Calculations on C1b NiMnSb with PBEsol yield a net magnetization of 1.3 Bohr magnetons per atom. Measurements on it find a saturation moment per atom of 1.33 μB (C1_b half-Heusler).
Calculations on the (101) surface of LuBa2Cu3O6 in P4/mmm (3.6 Å film) with r²SCAN yield a mean distance to the closest neighbouring atom of 1.995 angstrom, a film thickness measured between the outermost atomic centers of 2.397 angstrom and a separation of the closest pair of atoms of 1.744 angstrom.
With PBE, we obtain for ordered InP0.5As0.5 in Cm, no. 8 a length of lattice vector a of 22.31 angstrom, a b of 4.297 angstrom and a lattice parameter c of 7.435 angstrom.
Calculations on a (11-20) slab of ordered AlP0.5As0.5 in R3m, no. 160 (17.7 Å film) with r²SCAN yield a CBM depth below vacuum of 4.4 eV.